Calculated properties

chromium(II) fluoride (CrF2) (P21/c, monoclinic) by r2SCAN+U -> transport spin polarization for the optimal current direction 0.0 %, max. AM spin splitting 0.00 eV, mean altermagnetic spin-splitting energy ⟨ΔE⟩ 0.000 eV, energy of the lowest non-altermagnetic order relative to the lowest altermagnetic order -4.2 meV per magnetic atom
CuMoRbS4 (I-4, tetragonal) by r2SCAN meta-GGA -> bulk modulus 19 GPa
K2NaPuF6 (Fm-3m) by r2SCAN meta-GGA -> volume per atom 17.9 A^3/atom
GdZnSi (P-6m2) by DFT (PBE) -> volume per atom 20.2 A^3/atom